Within DFT (r2SCAN), an O atom (bonded to 1 In and 3 Zn; 3.43 Å from the defect) at an O vacancy (charge +2; the missing O was bonded to 3 In and 1 Zn; nearest metals In at 2.2 Å, Zn at 2.3 Å, In at 2.4 Å, In at 2.6 Å and Ga at 3.1 Å) in amorphous InGaZnO4 (remark: not checked against measurements; a learned potential made the glass; without the cell's charged background, about 0.2 eV higher per unit of positive charge; with the core hole its sign may differ) is found to have an initial-state O 1s binding-energy shift (relative to its element's mean in the defect-free film) of 0.16 eV and an initial-state O 1s binding-energy shift (relative to the same atom without the defect) of 0.14 eV.